DFT (PBEsol) gives hexagonal silver(I) oxide in P$\bar{3}$m1 (+2% [11$\bar{2}$0] uniaxial strain, lateral dimensions fixed) a N(E$_F$) of 0.690 states/eV per atom, a mean Fermi velocity ⟨v$_F$⟩ of 3.556 10⁵ m/s, an E$_{strain}$ of 2.354 meV atom⁻¹ and a σ (uniaxial, tension positive) of 2.631 GPa.